Computed values

monoclinic SnPbGe3SiN8 [Pm, no. 6] was studied in DFT-PBEsol (remark: doubtful: it includes the strain energy of another functional's geometry), where its heat of formation equals 0.00 eV per atom.
Within MS2, trigonal Pb2Ga2Te5 [P-3m1, no. 164] is found to have a density of states within about 0.2 eV of the Fermi energy of 0.381 states/eV per atom.